DFT results

amorphous gallium-zinc oxide (2:1 Ga:Zn), O atom (bonded to 2 Ga and 2 Zn at 1.86 to 2.24 Å), defect-free quenched configuration #3 / r²SCAN with semicore states (remark: such values missed their lab check; a learned potential made the glass) / nuclear quadrupole coupling constant C_Q of ¹⁷O 3.42 MHz
amorphous In-Ga-Zn oxide (In:Ga:Zn = 2:1:3), O atom (bonded to 2 In and 2 Zn; 2.77 Å from the defect) at an O vacancy (charge +2; the missing O was bonded to 2 In and 1 Zn; nearest metals Zn at 2.1 Å, In at 2.4 Å, In at 2.8 Å, Zn at 3.1 Å and Zn at 3.1 Å) / LAK on r²SCAN geometries (remark: such values missed their lab check; a learned potential made the glass; includes a lasting rearrangement of the glass) / nuclear quadrupole coupling constant C_Q of ¹⁷O -1.98 MHz
amorphous indium-gallium oxide (1:2 In:Ga), O atom (bonded to 1 In and 2 Ga; 2.52 Å from the defect) at an O vacancy holding one H (charge -1; as H on metal; the missing O was bonded to 1 In and 3 Ga; nearest metals Ga at 1.4 Å, Ga at 2.0 Å, Ga at 2.3 Å, In at 3.1 Å and Ga at 3.3 Å) / HSE06 on r²SCAN geometries (remark: such values missed their lab check; a learned potential made the glass; metals trap two of the electrons, and in HSE06 such forms are almost never as stable as charge +1) / nuclear quadrupole coupling constant C_Q of ¹⁷O 5.07 MHz
amorphous In-Ga-Zn oxide (In:Ga:Zn = 10:1:1), O atom (bonded to 4 In; 2.53 Å from the defect) at an O vacancy (charge +2; the missing O was bonded to 2 In and 1 Ga; nearest metals Ga at 1.3 Å, In at 2.4 Å, In at 2.5 Å, Zn at 2.9 Å and In at 3.3 Å) / LAK on r²SCAN geometries (remark: such values missed their lab check; a learned potential made the glass; includes a lasting rearrangement of the glass) / nuclear quadrupole coupling constant C_Q of ¹⁷O 2.93 MHz
amorphous indium-zinc oxide (1:1 In:Zn), O atom (bonded to 3 In and 1 Zn at 1.97 to 2.32 Å), defect-free quenched configuration #6 / r²SCAN with semicore states (remark: such values missed their lab check; a learned potential made the glass) / nuclear quadrupole coupling constant C_Q of ¹⁷O 2.47 MHz
a-InGaZnO4 at a low density of 5.24 g/cm³, O atom (bonded to 3 Ga; 3.45 Å from the defect) at an O vacancy holding one H (charge -1; as H on metal; the missing O was bonded to 2 In and 1 Zn; nearest metals In at 1.5 Å, In at 1.8 Å, Zn at 2.1 Å, Ga at 3.3 Å and Zn at 3.5 Å) / r²SCAN (remark: such values missed their lab check; a learned potential made the glass; it may ionize in a larger cell; metals trap two of the electrons, and in HSE06 such forms are almost never as stable as charge +1; the sign means little, as η is near 1) / nuclear quadrupole coupling constant C_Q of ¹⁷O 3.67 MHz / asymmetry parameter of the nuclear quadrupole interaction 0.97
amorphous In-Ga-Zn oxide (In:Ga:Zn = 1:3:6), O atom (bonded to 1 Ga and 3 Zn; to 3 Zn without the defect; 2.62 Å from the defect) at interstitial H (charge -1; as a hydroxyl; nearest metals Zn at 2.5 Å, Ga at 2.5 Å, Zn at 2.5 Å, Ga at 2.7 Å and Zn at 3.0 Å) / HSE06 on r²SCAN geometries (remark: such values missed their lab check; a learned potential made the glass; metals trap two of the electrons, and in HSE06 such forms are almost never as stable as charge +1; includes a lasting rearrangement of the glass; the sign means little, as η is near 1) / nuclear quadrupole coupling constant C_Q of ¹⁷O -2.76 MHz
amorphous indium-zinc oxide (1:5 In:Zn), O atom (bonded to 1 In and 3 Zn; 3.01 Å from the defect) at an O vacancy holding one H (charge +1; as H on metal; the missing O was bonded to 1 In and 3 Zn; nearest metals In at 2.0 Å, Zn at 2.1 Å, Zn at 2.3 Å, Zn at 3.1 Å and Zn at 3.2 Å) / LAK on r²SCAN geometries (remark: such values missed their lab check; a learned potential made the glass) / nuclear quadrupole coupling constant C_Q of ¹⁷O -1.56 MHz
amorphous indium-gallium oxide (1:5 In:Ga), O atom (bonded to 3 Ga; 2.30 Å from the defect) at interstitial H (charge -1; as H on metal; nearest metals Ga at 1.7 Å, Ga at 1.8 Å, Ga at 2.7 Å, Ga at 3.2 Å and Ga at 3.2 Å) / r²SCAN (remark: such values missed their lab check; a learned potential made the glass; usually not the lowest form at this charge) / nuclear quadrupole coupling constant C_Q of ¹⁷O 5.65 MHz / asymmetry parameter of the nuclear quadrupole interaction 0.15
amorphous multicomponent oxide with In, Ga and Zn cations in a mole ratio of 2:3:1, O atom (bonded to 3 In and 1 Ga; to 2 In and 1 Ga without the defect; 3.55 Å from the defect) at interstitial H (charge -1; as a hydroxyl; nearest metals Ga at 2.3 Å, In at 2.8 Å, In at 2.8 Å, In at 2.9 Å and Ga at 2.9 Å) / LAK on r²SCAN geometries (remark: such values missed their lab check; a learned potential made the glass; metals trap two of the electrons, and in HSE06 such forms are almost never as stable as charge +1; includes a lasting rearrangement of the glass) / nuclear quadrupole coupling constant C_Q of ¹⁷O 1.79 MHz
amorphous multicomponent oxide with In, Ga and Zn cations in a mole ratio of 5:1:6, O atom (bonded to 3 In and 1 Zn at 2.04 to 2.22 Å), defect-free quenched configuration #5 / r²SCAN with semicore states (remark: such values missed their lab check; a learned potential made the glass) / nuclear quadrupole coupling constant C_Q of ¹⁷O 2.41 MHz
amorphous indium-zinc oxide (2:1 In:Zn), O atom (bonded to 3 In at 2.06 to 2.09 Å), defect-free quenched configuration #8 / LAK on r²SCAN geometries (remark: such values missed their lab check; a learned potential made the glass) / nuclear quadrupole coupling constant C_Q of ¹⁷O 4.72 MHz
amorphous indium-zinc oxide (1:2 In:Zn), O atom (bonded to 1 In and 3 Zn at 1.96 to 2.18 Å), defect-free quenched configuration #5 / LAK on r²SCAN geometries (remark: such values missed their lab check; a learned potential made the glass) / nuclear quadrupole coupling constant C_Q of ¹⁷O 3.06 MHz
amorphous In-Ga-Zn oxide (In:Ga:Zn = 4:1:1), O atom (bonded to 2 In and 1 Ga at 1.80 to 2.11 Å), defect-free, quenched sample 5 / LAK on r²SCAN geometries (remark: such values missed their lab check; a learned potential made the glass) / nuclear quadrupole coupling constant C_Q of ¹⁷O 4.97 MHz
amorphous Ga2O3, O atom (bonded to 4 Ga; 3.74 Å from the defect) at an O vacancy (charge +2; the missing O was bonded to 3 Ga; nearest metals Ga at 1.9 Å, Ga at 1.9 Å, Ga at 2.0 Å, Ga at 3.1 Å and Ga at 3.2 Å) / r²SCAN (remark: such values missed their lab check; a learned potential made the glass) / nuclear quadrupole coupling constant C_Q of ¹⁷O 2.54 MHz / asymmetry parameter of the nuclear quadrupole interaction 0.73
amorphous In-Ga oxide (In:Ga = 2:1), O atom (bonded to 2 In and 1 Ga; 3.58 Å from the defect) at an O vacancy (charge +2; the missing O was bonded to 2 In and 1 Ga; nearest metals Ga at 2.0 Å, In at 2.3 Å, In at 2.6 Å, Ga at 2.9 Å and Ga at 3.7 Å) / HSE06 on r²SCAN geometries (remark: such values missed their lab check; a learned potential made the glass) / nuclear quadrupole coupling constant C_Q of ¹⁷O 4.13 MHz
amorphous multicomponent oxide with In, Ga and Zn cations in a mole ratio of 3:2:1, O atom (bonded to 2 In and 2 Zn; 3.52 Å from the defect) at an O vacancy (charge 0; the missing O was bonded to 1 In, 2 Ga and 1 Zn; nearest metals Ga at 1.8 Å, In at 1.8 Å, Zn at 2.5 Å, Ga at 2.5 Å and Ga at 3.5 Å) / r²SCAN (remark: such values missed their lab check; a learned potential made the glass) / nuclear quadrupole coupling constant C_Q of ¹⁷O 3.06 MHz / asymmetry parameter of the nuclear quadrupole interaction 0.72
amorphous multicomponent oxide with In, Ga and Zn cations in a mole ratio of 3:1:1, O atom (bonded to 1 In and 3 Zn at 1.93 to 2.15 Å), defect-free quenched configuration #6 / LAK on r²SCAN geometries (remark: such values missed their lab check; a learned potential made the glass) / nuclear quadrupole coupling constant C_Q of ¹⁷O -1.47 MHz
amorphous multicomponent oxide with In, Ga and Zn cations in a mole ratio of 2:1:2, O atom (bonded to 3 In and 1 Zn; 3.26 Å from the defect) at an O vacancy (charge +2; the missing O was bonded to 2 In, 1 Ga and 1 Zn; nearest metals Zn at 2.0 Å, Ga at 2.5 Å, In at 2.6 Å, In at 2.7 Å and Ga at 2.8 Å) / LAK on r²SCAN geometries (remark: such values missed their lab check; a learned potential made the glass) / nuclear quadrupole coupling constant C_Q of ¹⁷O -2.68 MHz
amorphous multicomponent oxide with In, Ga and Zn cations in a mole ratio of 2:1:1, O atom (bonded to 2 In, 1 Ga and 1 Zn; 2.97 Å from the defect) at an O vacancy with one H 3.4 Å away (charge -1; as H on metal; the missing O was bonded to 3 In and 1 Zn; the metals nearest to the vacant site are Ga at 1.6 Å, In at 1.7 Å, In at 2.4 Å, Zn at 3.0 Å and In at 3.6 Å) / LAK on r²SCAN geometries (remark: such values missed their lab check; a learned potential made the glass; metals trap two of the electrons, and in HSE06 such forms are almost never as stable as charge +1; the sign means little, as η is near 1) / nuclear quadrupole coupling constant C_Q of ¹⁷O 1.68 MHz
amorphous indium-zinc oxide (5:1 In:Zn), O atom (bonded to 4 In; 3.07 Å from the defect) at interstitial H (charge -1; as H on metal; nearest metals In at 1.9 Å, In at 2.0 Å, Zn at 2.7 Å, In at 3.2 Å and In at 3.4 Å) / HSE06 on r²SCAN geometries (remark: such values missed their lab check; a learned potential made the glass; usually not the lowest form at this charge; the sign means little, as η is near 1) / nuclear quadrupole coupling constant C_Q of ¹⁷O -2.04 MHz
amorphous In-Ga-Zn oxide (In:Ga:Zn = 1:3:2), O atom (bonded to 1 In and 3 Zn; 2.81 Å from the defect) at an O vacancy with one H 2.6 Å away (charge -1; as H on metal; the missing O was bonded to 1 Ga and 3 Zn; the metals nearest to the vacant site are Ga at 1.5 Å, Zn at 1.7 Å, Zn at 1.8 Å, Zn at 3.0 Å and Ga at 3.3 Å) / LAK on r²SCAN geometries (remark: such values missed their lab check; a learned potential made the glass; metals trap two of the electrons, and in HSE06 such forms are almost never as stable as charge +1) / nuclear quadrupole coupling constant C_Q of ¹⁷O 2.91 MHz
amorphous gallium-zinc oxide (5:1 Ga:Zn), O atom (bonded to 3 Ga; 3.28 Å from the defect) at interstitial H (charge -1; as a hydroxyl; nearest metals Zn at 2.5 Å, Ga at 2.5 Å, Ga at 2.5 Å, Ga at 2.6 Å and Ga at 2.8 Å) / HSE06 on r²SCAN geometries (remark: such values missed their lab check; a learned potential made the glass; metals trap two of the electrons; includes a lasting rearrangement of the glass) / nuclear quadrupole coupling constant C_Q of ¹⁷O 4.63 MHz
amorphous gallium-zinc oxide (1:2 Ga:Zn), O atom (bonded to 1 Ga and 2 Zn; 3.03 Å from the defect) at interstitial H (charge -1; as H on metal; nearest metals Zn at 1.7 Å, Ga at 1.7 Å, Zn at 2.7 Å, Zn at 3.0 Å and Zn at 3.1 Å) / r²SCAN (remark: such values missed their lab check; a learned potential made the glass; usually not the lowest form at this charge) / nuclear quadrupole coupling constant C_Q of ¹⁷O 5.03 MHz / asymmetry parameter of the nuclear quadrupole interaction 0.56
amorphous indium-gallium oxide (1:1 In:Ga), O atom (bonded to 1 In and 2 Ga; 2.57 Å from the defect) at an O vacancy holding one H (charge -1; as H on metal; the missing O was bonded to 3 In and 1 Ga; nearest metals In at 1.6 Å, Ga at 1.7 Å, In at 2.4 Å, In at 2.4 Å and Ga at 3.6 Å) / HSE06 on r²SCAN geometries (remark: such values missed their lab check; a learned potential made the glass; metals trap two of the electrons, and in HSE06 such forms are almost never as stable as charge +1) / nuclear quadrupole coupling constant C_Q of ¹⁷O 4.26 MHz
amorphous multicomponent oxide with In, Ga and Zn cations in a mole ratio of 1:4:1, O atom (bonded to 1 In and 2 Ga; 3.64 Å from the defect) at interstitial H (charge -1; as a hydroxyl; nearest metals Ga at 2.3 Å, Zn at 2.6 Å, Ga at 2.6 Å, In at 2.8 Å and Zn at 2.9 Å) / LAK on r²SCAN geometries (remark: such values missed their lab check; a learned potential made the glass; metals trap two of the electrons, and in HSE06 such forms are almost never as stable as charge +1; includes a lasting rearrangement of the glass) / nuclear quadrupole coupling constant C_Q of ¹⁷O 4.03 MHz
In2O3 in the amorphous state, O atom (bonded to 3 In; 2.83 Å from the defect) at interstitial H (charge -1; as a hydroxyl; nearest metals In at 2.5 Å, In at 2.6 Å, In at 2.8 Å, In at 2.9 Å and In at 3.0 Å) / r²SCAN (remark: such values missed their lab check; a learned potential made the glass; it may ionize in a larger cell; metals trap two of the electrons, and in HSE06 such forms are almost never as stable as charge +1; includes a lasting rearrangement of the glass) / nuclear quadrupole coupling constant C_Q of ¹⁷O 3.80 MHz / asymmetry parameter of the nuclear quadrupole interaction 0.52
amorphous indium-zinc oxide (1:3 In:Zn), O atom (bonded to 2 In and 1 Zn; 3.99 Å from the defect) at interstitial H (charge -1; as H on metal; nearest metals Zn at 1.6 Å, Zn at 2.4 Å, Zn at 2.4 Å, Zn at 2.7 Å and Zn at 3.2 Å) / HSE06 on r²SCAN geometries (remark: such values missed their lab check; a learned potential made the glass; usually not the lowest form at this charge; includes a lasting rearrangement of the glass) / nuclear quadrupole coupling constant C_Q of ¹⁷O 5.06 MHz
amorphous gallium-zinc oxide (1:5 Ga:Zn), O atom (bonded to 4 Zn; 3.62 Å from the defect) at an O vacancy (charge 0; the missing O was bonded to 1 Ga and 3 Zn; nearest metals Zn at 1.5 Å, Zn at 1.6 Å, Zn at 1.6 Å, Ga at 2.6 Å and Zn at 3.2 Å) / r²SCAN (remark: such values missed their lab check; a learned potential made the glass) / nuclear quadrupole coupling constant C_Q of ¹⁷O 2.76 MHz / asymmetry parameter of the nuclear quadrupole interaction 0.18
amorphous multicomponent oxide with In, Ga and Zn cations in a mole ratio of 1:2:1, O atom (bonded to 3 Ga and 1 Zn; 3.00 Å from the defect) at an O vacancy holding one H (charge +1; as H on metal; the missing O was bonded to 1 In and 2 Ga; nearest metals Ga at 1.8 Å, In at 2.3 Å, Zn at 2.8 Å, Zn at 2.8 Å and Zn at 3.1 Å) / r²SCAN (remark: such values missed their lab check; a learned potential made the glass) / nuclear quadrupole coupling constant C_Q of ¹⁷O 3.53 MHz / asymmetry parameter of the nuclear quadrupole interaction 0.66
amorphous gallium-zinc oxide (1:1 Ga:Zn), O atom (bonded to 3 Ga at 1.85 to 1.87 Å), defect-free quenched configuration #5 / r²SCAN with semicore states (remark: such values missed their lab check; a learned potential made the glass) / nuclear quadrupole coupling constant C_Q of ¹⁷O 5.42 MHz
amorphous indium-gallium oxide (3:1 In:Ga), O atom (neighbours In at 2.05 Å (which has 5 O), In at 2.09 Å (5 O), In at 2.19 Å (5 O); 2.44 Å from the defect) at interstitial H (charge -1; as H on metal; nearest metals In at 1.8 Å, In at 1.9 Å, In at 2.9 Å, In at 3.2 Å and In at 3.3 Å) / LAK on r²SCAN geometries (remark: such values missed their lab check; a learned potential made the glass; usually not the lowest form at this charge) / nuclear quadrupole coupling constant C_Q of ¹⁷O 4.56 MHz / asymmetry parameter of the nuclear quadrupole interaction 0.77